Simulation summary

high-temperature GeSe2, Al atom occupying a Ge lattice site, 4e Wyckoff site, (x, y, z) = (0.33, 0.69, 0.23) | r2SCAN+rVV10 with HSE06 band edges | E_ZPL (electron capture, initial charge 0) 1.84 eV | E_rel (e⁻ capture at q = 0) 0.25 eV | average phonon energy for electron capture in charge state 0 29 meV | Huang–Rhys factor S (lower bound, electron capture, q = 0) 8.5 | classical electron capture barrier for charge state 0 2.56 eV | emission peak energy for radiative electron capture in charge state 0 1.59 eV
Bi14O16(SeO4)5 (space group C2), interstitial H | r2SCAN with HSE06 band edges | E_ZPL (electron capture, initial charge 0) 2.15 eV | E_rel (e⁻ capture at q = 0) 1.38 eV | average phonon energy for electron capture in charge state 0 54 meV | Huang–Rhys factor S (lower bound, electron capture, q = 0) 25.4 | classical electron capture barrier for charge state 0 0.11 eV | emission peak energy for radiative electron capture in charge state 0 0.77 eV